Computed values

Mg6ZnAl (P4/mmm) / HSE06 hybrid DFT (remark: doubtful: it includes the strain energy of another functional's geometry) / heat of formation 0.00 eV/atom
TaNiGa (F-43m) / r2SCAN meta-GGA / heat of formation -0.39 eV/atom
Sr2SI2 (P-3m1) / rev-vdW-DF2 / heat of formation -2.12 eV/atom
SrCo2B2 (Fddd) / DFT-LDA (remark: doubtful: it includes the strain energy of another functional's geometry) / heat of formation -0.34 eV/atom
Nb5CoRu5Pt (Imm2) / DFT-LDA (remark: doubtful: it includes the strain energy of another functional's geometry) / heat of formation -0.23 eV/atom
ordered Ni3Zn0.5Cd0.5 (P-6m2) / PET-OMat-S (machine-learned potential) / heat of formation 0.03 eV/atom
Ti2Nb2WRu3 (I4mm) / MS-PBEl (remark: doubtful: it includes the strain energy of another functional's geometry) / heat of formation -0.45 eV/atom
Pt2CoAl3 (P4/mmm) / RPA@PBEsol (remark: doubtful: it includes the strain energy of another functional's geometry) / heat of formation -0.80 eV/atom
Ca2MgHg4Ga3 (P-4m2) / r2SCAN meta-GGA / heat of formation -0.34 eV/atom
Ti3VSiC2 (Cmcm) / r2SCAN+SOC / heat of formation -0.87 eV/atom
Lu2PBi (P4/nmm) / r2SCAN meta-GGA / heat of formation -0.98 eV/atom
Pb2SnSSe2 (P-3m1) / HSE06 hybrid DFT (remark: doubtful: it includes the strain energy of another functional's geometry) / heat of formation -0.51 eV/atom
BaSnBi2 (Cmcm) / GGA-PBEsol / heat of formation -0.48 eV/atom
ordered Cd0.2Zn0.8Se (I4/mmm) / GGA-PBEsol / heat of formation -0.40 eV/atom
Ga2AlN2As (Imm2) / rMS-RPBEl (remark: doubtful: it includes the strain energy of another functional's geometry) / heat of formation -0.24 eV/atom
SnCdSeTe (P21/m) / PET-MAD-S 1.6 (machine-learned potential) (remark: doubtful: it includes the strain energy of another functional's geometry) / heat of formation -0.43 eV/atom